Formula	Symmetry	Case	Functional	⟨d(O–Al)⟩ over 3 Al neighbors of the defect O [Å]	net spin magnetic moment [μB]
wurtzite AlN	P63mc	O on N's site next to a vacancy of Al, charge -2, Cs symmetry	DFT-r2SCAN	1.821	0